DFT results

With DFT (r2SCAN), we obtain for a Ga atom (neighbours O at 1.81, 1.85, 1.88 and 1.94 Å; nearest metal Ga at 2.79 Å; 4.61 Å from the defect) at an O vacancy holding one H (charge 0; as H on metal; the missing O was bonded to 2 Ga and 1 Zn; nearest metals Zn at 1.9 Å, Ga at 2.0 Å, Ga at 2.5 Å, Ga at 2.7 Å and Ga at 3.2 Å) in amorphous Ga-Zn oxide (Ga:Zn = 2:1) (remark: a learned potential made the glass; this form is never the stable one in HSE06) a l = 0 component of the spin population in the atom's PAW augmentation sphere of 0.001 electrons, a spin-up minus spin-down p occupancy of the atom's PAW sphere of 0.000 electrons and a net spin of d character in the atom's projector augmented-wave sphere of 0.001 electrons.